{"compound": "A-lanthana", "system": "Si substituting for O, occupying 2d with 4 La and 3 O neighbours at an average 2.60 Å", "method": "DFT-r2SCAN", "distance from the Si atom to its nearest neighbour, La (charge -2) [Å]": 2.67, "displacement of the Si atom from the lattice site (charge -2) [Å]": 0.33}